DFT results

Formula  Space group  System  Theory  Strain perpendicular to the (0001) plane [%]
SnGe12Si3  P3m1  +1.5% biaxial strain in the (0001) plane  r2SCAN  -0.437
Ba2LaTaO6  R-3, rhombohedral  (0001) plane strained biaxially by -1%  r2SCAN  1.129
Al2BP2As  P3m1, trigonal  (0001) plane strained biaxially by +1%  r2SCAN  -0.421
hexagonal lithium peroxide  -  (0001) plane strained biaxially by +0.8%  r2SCAN  -0.071
ordered Sc0.4In0.2Al0.4N  R-3m, rhombohedral  (0001) plane strained biaxially by -2.4%  r2SCAN  0.891
3R-molybdenum diselenide  R3m, rhombohedral  (0001) plane strained biaxially by +1.2%  r2SCAN+D3(BJ)  -0.730
HfNbSi2C4  P3m1  -0.75% biaxial strain in the (0001) plane  r2SCAN  0.458
In3GaAl2N6  P3m1, trigonal  (0001) plane strained biaxially by +1.2%  HSE06  -0.718
LaBiAl2O6  R3, rhombohedral  (0001) plane strained biaxially by +3%  r2SCAN  -1.196
CaBi2HfO6  R3  -2.4% biaxial strain in the (0001) plane  HSE06  1.100
4H-SnS2  P63mc  -1% biaxial strain in the (0001) plane  r2SCAN+D3(BJ)  0.749
TaNbCo3Cu  R3m, rhombohedral  (0001) plane strained biaxially by +1.5%  r2SCAN  -1.095
Pt6SnPb5  R32  -0.75% biaxial strain in the (0001) plane  r2SCAN  0.471
Sc5Al2N7  R-3m, rhombohedral  (0001) plane strained biaxially by +1.5%  r2SCAN  -0.557
Ga5Al2P3Sb4  R3m  -3% biaxial strain in the (0001) plane  r2SCAN  1.417
As2SSe2  R-3m, rhombohedral  (0001) plane strained biaxially by -1.5%  r2SCAN+D3(BJ)  1.278
MgZn5S3Se3  P3m1, trigonal  (0001) plane strained biaxially by +2.4%  r2SCAN  -1.471
SnGe  P-3m1  -0.8% biaxial strain in the (0001) plane  r2SCAN  0.363
ordered Ga0.5Al0.5BN2  R3m, rhombohedral  (0001) plane strained biaxially by +1%  r2SCAN  -0.298
Mg2ZnO3  P-6m2, hexagonal  (0001) plane strained biaxially by +2%  r2SCAN  -1.491
Sc3In2Al2N7  R-3m, rhombohedral  (0001) plane strained biaxially by +1%  HSE06  -0.396
ordered AlP0.4As0.2Sb0.4  R3m, rhombohedral  (0001) plane strained biaxially by -2%  r2SCAN  1.004
InGaNAs  R3m, rhombohedral  (0001) plane strained biaxially by -3%  r2SCAN  1.648
ordered InP0.25Sb0.75  R3m, rhombohedral  (0001) plane strained biaxially by -3%  r2SCAN  1.822
YbHgSn  P6_3mc, hexagonal  (0001) plane strained biaxially by +1%  r2SCAN  -0.775
AlB2-type scandium diboride  P6/mmm, hexagonal  (0001) plane strained biaxially by +0.8%  PBEsol  -0.298
ordered Ga0.2Al0.8As0.2Sb0.8  R3m, rhombohedral  (0001) plane strained biaxially by +3%  PBEsol  -1.655
NiAs-type SnCu  P63/mmc  +2% biaxial strain in the (0001) plane  r2SCAN  -1.207
V6Mo  R-3, rhombohedral  (0001) plane strained biaxially by -3%  r2SCAN  5.048
ordered Mg0.5Cd0.5S  R3m, rhombohedral  (0001) plane strained biaxially by +1.5%  r2SCAN  -1.244
HfZrPtSe6  P3m1  -0.5% biaxial strain in the (0001) plane  r2SCAN+rVV10  0.382
ordered In0.6Ga0.4As  R3m, rhombohedral  (0001) plane strained biaxially by -1.5%  r2SCAN  0.806